Q: What does HSE06-D3(BJ)//r2SCAN+rVV10 give for the etch step *Ga + *AsH + HCl(g) + H2O(g) → *Ga-Cl + *AsH-H + H2O(g) (HCl splitting its H-Cl bond over Ga and AsH, with H2O as the proton's relay) on GaAs(100)-(2 × 2) As-dimer surface, each dimer holding one H (1.28 nm² slab cell) (remark: not checked against measurements)?
A: The ΔE‡ relative to the adsorbed state is 0.95 eV, the transition-state energy relative to the separated reactants is 0.16 eV and the transition-state energy relative to the adsorbed products is 1.07 eV.